r2SCAN meta-GGA gives tetragonal Zr₅TaSi₄ (space group P4/m, no. 83) an optical reflectivity at a wavelength of 589 nm of 49.36 %, a n(589 nm) of 3.267, an optical constant k at λ = 589 nm of 2.756, a n(193 nm) of 2.210 and an optical constant k at λ = 193 nm of 2.366.
optB88-vdW predicts that AlAsSiS (space group P3m1) (-1% biaxial strain in the (0001) plane) has a calculated min. direct gap of 2.227 eV.
GW (G0W0@HSE06) predicts that orthorhombic In₃BP₂As₂ (space group Cmm2, no. 35) has a calculated min. direct gap of 1.236 eV.
EAM (force field) gives tetragonal Ta₅Pd₂ (space group I4/mmm, no. 139) a Hill-averaged shear modulus GH of 56.46 GPa, a polycrystalline Young's modulus (Hill) of 153.2 GPa, a C11 of 224.1 GPa, a C12 of 158.2 GPa, a C13 of 156.5 GPa and a C33 of 213.8 GPa.
DFT (PBEsol) gives zeta-Mn₂N (space group Pbcn, no. 60) a D(E) averaged from about 0.4 eV below to about 0.4 eV above EF of 0.931 states/eV per atom, a spin polarization near the Fermi level of 9.34 % and a largest atomic spin magnetic moment of 1.664 μB. As measured, it has an ordered moment of 1.4 μB (ξ-Fe2N type, for Mn, 230 K, neutron diffraction).
vdW-DF2 predicts that trigonal KPdAu₃C₆N₆ (space group P312, no. 149) (remark: doubtful: it includes the strain energy of another functional's geometry) has an enthalpy of formation of 0.10 eV/atom.
rSCAN predicts that tetragonal Sr₂AgBi (space group P4/mmm, no. 123) (initial space group P4/mmm, form 2) (remark: doubtful: it includes the strain energy of another functional's geometry) has a relative energy E_rel vs. the P4/mmm (form 1) polymorph of -64.07 meV/atom.
HSE06 hybrid DFT predicts that tetragonal Ba₂HFBr₂ (space group P4̄m2, no. 115) has a calculated electronic band gap of 4.90 eV.